monoclinic Cs<sub>2</sub>MnTe<sub>2</sub> (C2/c), Cu atom occupying a Mn lattice site (CuMn), 1/6 substitution / r2SCAN / total spin magnetic moment of the cell 4 μB / largest atomic spin magnetic moment 4.347 μB
trigonal TiSiO<sub>4</sub> (titanium orthosilicate) (P321), N atom occupying an O lattice site (NO) (next to 1 Si and 1 Ti), 4.17% N substitution / PBEsol / total spin magnetic moment of the cell 1 μB
rutile-type silicon(IV) oxide, neutral Si vacancy (VSi), simulation box of 24 atoms / LDA (remark: doubtful: the moment doesn't fit the electron count, so bands are partly filled on this k-mesh) / total spin magnetic moment of the cell 2.984 μB / largest atomic spin magnetic moment 0.516 μB
tetragonal Sr<sub>2</sub>TiSnO<sub>6</sub> (I4/m), Sb atom occupying a Sn lattice site (SbSn), 1/4 substitution / PBE (remark: doubtful) / total spin magnetic moment of the cell 0.108 μB / largest atomic spin magnetic moment 0.025 μB
orthorhombic SrSi<sub>6</sub>N<sub>8</sub> (Imm2), Ge atom occupying a N lattice site (GeN) (site 3 of 3), 1/16 substitution / PBEsol (remark: doubtful) / total spin magnetic moment of the cell 0.499 μB / largest atomic spin magnetic moment 0.101 μB
brookite titanium(IV) oxide (Pbca), Sb atom occupying a Ti lattice site (SbTi), 1/16 substitution / PBE (remark: doubtful) / total spin magnetic moment of the cell 0.458 μB / largest atomic spin magnetic moment 0.038 μB
orthorhombic WV<sub>3</sub>O<sub>8</sub> (Pmm2), N atom occupying an O lattice site (N<sub>O</sub>) (site 5 of 6), 6.25% N substitution / HSEsol / total spin magnetic moment of the cell 9 μB / largest atomic spin magnetic moment 1.453 μB
monoclinic Na<sub>3</sub>BiO<sub>4</sub> (P2/c), Zr atom occupying a Bi lattice site (ZrBi), 1/4 substitution / r2SCAN / total spin magnetic moment of the cell 1 μB / largest atomic spin magnetic moment 0.397 μB
monoclinic CsAgBr<sub>2</sub> (P2<sub>1</sub>/m), S atom occupying a Br lattice site (SBr) (4-fold site), 1/16 substitution / BLYP / total spin magnetic moment of the cell 0.979 μB / largest atomic spin magnetic moment 0.217 μB
Al2AsSb (R3m), neutral Al vacancy (next to 1 As and 3 Sb), 28-atom cell / LDA (remark: doubtful) / total spin magnetic moment of the cell 0.000 μB / largest atomic spin magnetic moment 0.000 μB
rhombohedral Mg<sub>2</sub>TiGeO<sub>6</sub> (R3), Bi atom occupying a Ge lattice site (BiGe), 1/4 substitution / PBE / total spin magnetic moment of the cell 0.998 μB / largest atomic spin magnetic moment 0.161 μB
trigonal Sn<sub>2</sub>SSe<sub>3</sub> (P3m1), Nb atom occupying a Sn lattice site (NbSn) (next to 6 Se), 1/8 substitution / PBE+D2 (remark: doubtful) / total spin magnetic moment of the cell 0.222 μB / largest atomic spin magnetic moment 0.058 μB
wurtzite boron monophosphide, Fe atom occupying a B lattice site (FeB), 1/18 substitution / PBE / total spin magnetic moment of the cell 1 μB / largest atomic spin magnetic moment 0.685 μB
tetragonal HfZrO<sub>4</sub> (hafnium zirconate) (P-4m2), neutral Zr vacancy (VZr), simulation box of 48 atoms / r2SCAN / total spin magnetic moment of the cell 4.001 μB / largest atomic spin magnetic moment 0.665 μB
trigonal InGaAlSb<sub>3</sub> (P3m1), Si atom occupying an Al lattice site (SiAl), 1/4 substitution / HSE06 (remark: doubtful) / total spin magnetic moment of the cell 0.000 μB / largest atomic spin magnetic moment 0.000 μB
monoclinic SiGe<sub>3</sub>O<sub>8</sub> (C2), Al atom occupying a Si lattice site (AlSi), 1/4 substitution / PBEsol+D3(BJ) / total spin magnetic moment of the cell 1 μB / largest atomic spin magnetic moment 0.121 μB